- CuZnSn2O6 in R3: LDA (remark: doubtful: it includes the strain energy of another functional's geometry) E_form -1.49 eV atom⁻¹
- AgBC4P3N in #160: PBEsol E_form 0.88 eV atom⁻¹